Computed values

FeMnTi2 [No. 225], (110) surface plane, slab thickness = 6.2 Å by r²SCAN (remark: doubtful) => net magnetic moment 0.59 μB per atom
NiVO4 [C2/c], (110) surface, 9.0 Å film by r²SCAN => net magnetic moment 0.33 μB per atom
RuCoSrGe2 [No. 119], (100) surface plane, slab thickness = 4.1 Å by r²SCAN => net magnetic moment 0.41 μB per atom
Fe8Pt [I4/mmm], (100) surface, 8.6 Å film by HISS => net magnetic moment 2.73 μB per atom
BiCuTlCl6 [No. 5], (100) surface plane, slab thickness = 3.5 Å by DFT-LDA => net magnetic moment 0.11 μB per atom
PtFe4 [No. 87], (110) surface plane, slab thickness = 9.2 Å by r²SCAN => net magnetic moment 2.51 μB per atom
HoSI [No. 59], freestanding sheet, 1-layer slab by HSE06+D3(BJ) => net magnetic moment 1.33 μB per atom
AlCoIr2 [No. 156], (11-20) surface plane, slab thickness = 4.1 Å by HSE => net magnetic moment 0.41 μB per atom
Ti2FeIr [Fm-3m], (110) surface, 6.4 Å film by DFT-LDA => net magnetic moment 0.02 μB per atom
Ni2Co5Mn3 [No. 123] by HSE (remark: not the ground state) => net magnetic moment 2.15 μB per atom
Zr2Mn2CGe2 [No. 139], (100) surface plane, slab thickness = 3.8 Å by HSE => net magnetic moment 1.23 μB per atom
CrP4 [No. 15], (001) surface plane, slab thickness = 10.6 Å by GGA-PBEsol => net magnetic moment 0.11 μB per atom
VCs2Cl4Br2 [No. 139] by r²SCAN-L => net magnetic moment 0.11 μB per atom
Cu4PtCo [No. 164] by HSE12s => net magnetic moment 0.33 μB per atom
MnMgSi [No. 129], (100) surface plane, slab thickness = 7.6 Å by HSEsol (remark: doubtful: the result may owe much to the strain of another method's geometry) => net magnetic moment 1.24 μB per atom
ZnFe8 [No. 139], (100) surface plane, slab thickness = 8.4 Å by optPBE-vdW => net magnetic moment 2.26 μB per atom
NiCo5V2 [No. 139] by GGA-PBEsol => net magnetic moment 0.12 μB per atom
Rh2BaF12 [No. 2] by HISS => net magnetic moment 0.27 μB per atom
FeRh4Si2 [R-3m], (0001) surface, 19.9 Å film by SOGGA => net magnetic moment 0.61 μB per atom
Ni3Co8 [No. 12] by r²SCAN+rVV10 => net magnetic moment 1.52 μB per atom
RuCo2Ni2 [C2/m] by optPBE-vdW => net magnetic moment 0.76 μB per atom
Ir2USi2 [No. 129], (100) surface plane, slab thickness = 6.1 Å by GGA-PBEsol (remark: not the ground state) => net magnetic moment 0.44 μB per atom
PtPd4Mn [No. 12] by r²SCAN (remark: not the ground state) => net magnetic moment 0.94 μB per atom
NiCo4Ru5 [No. 83] by GGA-PBEsol (remark: doubtful) => net magnetic moment 0.35 μB per atom